DFT results

We ran r2SCAN with a full core hole on an O atom (neighbours Zn at 1.84 Å (which has 3 O), Zn at 1.94 Å (5 O), In at 2.03 Å (6 O)) in amorphous InGaZnO4 (cooled at 270 K/ps) (defect-free, quenched sample 3, 1 eV broadening, energy scale calibrated to ZnO's measured peak) (remark: such values missed their lab check; a learned potential made the glass) and found that its onset of the O K-edge absorption (where the cross-section reaches 0.25 Mb) is 531.47 eV, its centroid of the O K-edge absorption (over 528 to 548 eV) is 538.62 eV, its peak energy of the O K-edge absorption (1st of 3 peaks) is 533.7 eV, its peak energy of the O K-edge absorption (2nd of 3 peaks) is 537.6 eV and its peak energy of the O K-edge absorption (3rd of 3 peaks) is 541.0 eV.